Q: What does r²SCAN give for Zn8OsTa7O28 [P1, #1]?
A: The modulus of rigidity (G) is 56 GPa and the elastic modulus is 146 GPa.

Task: estimate the r²SCAN result for the (0 0 1) ScMgCo4B4 surface [P4/mmm, #123] (non-spin-polarized).
Answer: work function φ 3.2 eV